Calculated properties

1. Al(CH3CH(CH2)CH3)2Cl(ads) on NiAl(100) (Al termination): rev-vdW-DF2 shortest Al_ads–Al_surf distance 2.63 angstrom, nearest-neighbour Cl_ads–Al_surf distance 2.30 angstrom, Al–C bond distance in the adsorbate 2.00 angstrom, longest carbon-carbon bond length in the adsorbate 1.53 angstrom, C–H bond distance in the adsorbate 1.15 angstrom, Al–Cl bond distance in the adsorbate 2.44 angstrom